DFT results

Q: What does LAK on r²SCAN geometries give for an O atom (bonded to 1 Ga and 2 Zn at 1.80 to 1.96 Å) in amorphous In-Ga-Zn oxide (In:Ga:Zn = 2:1:2) (defect-free, quenched sample 6) (remark: such values missed their lab check; a learned potential made the glass)?
A: The quadrupole coupling C_Q of ¹⁷O is 3.77 MHz.

Q: What does PBEsol ΔSCF on r²SCAN+rVV10 geometries give for a surface Ta atom (bonded to H and 3 N, and to O of the adsorbate; level with the adsorbate-free surface's top heavy atom) beside reacted hexafluoroacetylacetone (enol) (split into C5HF6O2 (on Ta) and H (on Ta)) on bare θ-TaN(0001), ending in Ta (at a coverage of 1.12/nm²) (remark: its lab check passed, but had no case like this; the surface is metastable, as it has a lower form; other products may be lower)?
A: The core-level Ta 4f7/2 binding-energy shift (relative to the substrate's own line) is -0.27 eV.

Q: What does HSE06 give for N on O's site next to Sc on Hf's site in monoclinic HfO2 [P21/c] (in its lowest form at each charge) (remark: the pair may not be bound; not checked against measurements)?
A: The change in formation energy at a hydrostatic volume change of -1.5% (charge -2, Fermi level at the valence band top) is 99 meV, the change in formation energy at a hydrostatic volume change of +1.5% (charge -2, Fermi level at the valence band top) is -62 meV, the change in formation energy at -2% biaxial strain in the (001) plane (charge -2, Fermi level at the valence band top) is 275 meV, the change in formation energy at +2% biaxial strain in the (001) plane (charge -2, Fermi level at the valence band top) is -179 meV, the change in formation energy at -1% strain under uniaxial stress along [100] (charge -2, Fermi level at the valence band top) is 106 meV and the change in formation energy at +1% strain under uniaxial stress along [100] (charge -2, Fermi level at the valence band top) is -100 meV.

Task: estimate the LDA result for indium-doped HfO2 in the polar Pca2_1 phase, In on 6.25% of cation sites with compensating V_O on 1.56% of O sites (coherent with the (111) plane of the polar phase at +2% biaxial strain, in its own most stable orientation, one SQS supercell (Hf30In2O63)) (remark: not checked against measurements).
Answer: computed band gap (counting any defect levels) 3.5 eV

Q: What does ωB97M-V//ωB97X-D3(BJ) give for the reactant complex of the gas-phase protolysis Sn(N(CH3)2)4 + N2H4 → Sn(N(CH3)2)3(NH2NH) + HN(CH3)2 (total electron spin 0) (remark: not checked against measurements)?
A: The enthalpy at 298 K relative to the separated reactants is -29.8 kJ/mol.

Q: What does optB88-vdW//rev-vdW-DF2 give for the reaction Ir(acac)(CO)2(g) + 27/2 O3(g) → Ir(s) + 7 CO2(g) + 27/2 O2(g) + 7/2 H2O(g) (acac: acetylacetonate) (remark: this method missed its lab check, putting depositions too far uphill)?
A: The electronic reaction energy is -46.82 eV, the reaction free energy with each gas at 1 bar (200 °C) is -52.97 eV, the reaction free energy with each gas at 1 bar (300 °C) is -54.29 eV and the reaction free energy with each gas at 1 bar (400 °C) is -55.58 eV.

Task: estimate the r²SCAN+rVV10 result for tetragonal (P42/nmc) HfO2 with Lu on 6.25% of the cation sites and compensating vacancies on 1.56% of the O sites (clamped to the polar phase's (111) plane at -2% biaxial strain, in its own lowest orientation, one quasi-random Hf30Lu2O63 cell) (remark: the tetragonal cell is distorted, and is tetragonal only on average).
Answer: density 10.462 g/cm³ and effective polar phonon frequency 241 cm-1

Task: estimate the r2SCAN result for a Ga atom (bonded to 4 O; to 5 O without the defect; 2.19 Å from the defect) at an O vacancy (charge +2; the missing O was bonded to 3 Ga; nearest metals Ga at 2.0 Å, Ga at 2.2 Å, Ga at 2.2 Å, Ga at 3.1 Å and Ga at 3.6 Å) in Ga-Zn-O in the amorphous phase (Ga:Zn at. ratio 5:1) (remark: not checked against measurements; a learned potential made the glass; without the cell's charged background, about 0.2 eV higher per unit of positive charge; with the core hole its sign may differ).
Answer: initial-state Ga 1s binding-energy shift (relative to its element's mean in the defect-free film) 0.64 eV and initial-state Ga 1s binding-energy shift (relative to the same atom without the defect) 0.68 eV

Task: estimate the ωB97X-D3(BJ) result for the product complex of the gas-phase abstraction Cu(dmap)2 + OH → Cu(CH3N(CH3)CH2C(CH3)O)(dmap) + H2O (singlet; dmap: 1-dimethylamino-2-propoxide).
Answer: C-H distance (bond that the reaction breaks) 3.73 Å, C-H Mayer bond order (bond that the reaction breaks) 0.00, O-H distance (bond that the reaction forms) 1.02 Å and O-H Mayer bond order (bond that the reaction forms) 0.90

Task: estimate the PBE0-D3(BJ)/SMD//B3LYP-D4 result for the aqueous oxidation of the Si-H bond of Si(SiH3)F2-H (a cluster model of silicon) by H2O2 with F⁻ (3 further explicit waters, etchant at 1 mol/L, its parts already together, multistep oxidation) (remark: this method missed its lab check; the change with temperature is unreliable).
Answer: log10 of the Eyring rate per bond in s⁻¹ (80 °C, 1 mol/L of preassociated etchant) 4.1

Q: What does HSE06 give for Ge on Si's site next to Pt on Si's site in diamond cubic Si [Fd-3m] (net spin 1 μB at charge +1 and 0 μB at charge 0) (remark: the spin is unsure; the pair isn't bound at some charges; other motions may carry the capture; the carrier changes its orbital on the way; such barriers missed their lab check, and real ones can be far lower)?
A: The Marcus capture barrier (electron capture at charge +1) is 0.54 eV.

Q: What does r²SCAN ΔSCF give for an N atom (bonded to 6 Ti at 2.06 to 2.13 Å; 3.0 Å from the defect's centre; 1.2 Å into the electrode from the electrode's outer plane that the polarization points towards) at O on N's site (1.2 Å into the electrode from the electrode's outer plane that the polarization points towards) in a stack of o-Hf0.5Zr0.5O2 layer with a TiN(111) electrode on each side (remark: atoms' shifts narrowly missed their lab check; one small model of the interface; the stack's own moments are left out)?
A: The core-level N 1s binding energy (from the Fermi level, calibrated to one measured line) is 397.62 eV and the core-level N 1s binding-energy shift (relative to the mean line inside the electrode without the defect) is 0.55 eV.

Q: What does optB88-vdW//rev-vdW-DF2 give for the reaction AlH3(N(CH3)3)* → AlH3* + N(CH3)3* on Al/Rh-terminated RhAl(110) precovered with 5.9 Cl per nm² (supercell area of 1.01 nm²) (remark: the same calculation in rev-vdW-DF2 missed its lab check on clean surfaces' barriers; the barrier may be too high, as the path starts above the reactants' lowest state; only an estimate, as no saddle converged)?
A: The energy of the transition state relative to the gas-phase reactant is -1.68 eV and the energy of the transition state less that on the clean surface, both relative to the gas is 0.46 eV.

Task: estimate the HSE06 result for oxygen interstitial near the interface between orthorhombic Hf0.5Zr0.5O2(100) and amorphous SiO2 (0.4 Å into the orthorhombic Hf0.5Zr0.5O2 from interface 1, bonded to 1 Hf + 2 O at charge +2, bonded to 1 Hf + 1 Si + 1 Zr at charge -2) (remark: one site in one model; a metastable level; the defect moves or rebonds away from this site; this method missed its lab check; includes rebonding).
Answer: mass-weighted displacement ΔQ between the charge states (0/-1) 7.9 amu^½ Å

Task: estimate the r²SCAN on HSE06 geometries result for La on Zr's site in monoclinic ZrO2 [P21/c] (charge +2, spin 3/2, about C1 symmetry, nucleus: Zr with 7 O at 2.03 to 2.33 Å, 9.43 Å from the atom with the most spin) (remark: a lower, rearranged state exists; the isotropic part is numerically unsure by about 3 MHz; the isotropic part lacks core polarization; in a test radical the isotropic part was over 25% off the all-electron value).
Answer: isotropic ⁹¹Zr hyperfine coupling a -2.23 MHz

Q: What does PBE0-D3(BJ)//ωB97X-D3(BJ) give for the gas-phase dissociation ScH(iPr)2 → ScH(iPr) + iPr (remark: not checked against measurements)?
A: The bond dissociation energy at 0 K is 2.58 eV.